DFT results

Task: estimate the DFT (LDA) result for a (110) slab of ZrRhCuIn (about 9 Å thick, with cobalt in place of the outermost copper).
Answer: E_vac − EF 3.99 eV